According to r2SCAN+rVV10, a surface O atom (bonded to 2 Zr; accepting an H bond from N; 0.8 Å below the adsorbate-free surface's top heavy atom) beside reacted Hf(NMe2)4 (turned into C8H26HfN4 (with H2 from the slab, on O)) on hydroxylated monoclinic ZrO2(001), with 7.5 bridging OH per nm² (coverage 0.93 per nm²) (remark: other products may be lower) has a smallest bond length d(O–Zr) of 1.98 Å, a d_max(O–Zr) of 2.03 Å and a H···acceptor distance of the hydrogen bond accepted from N of 1.77 Å.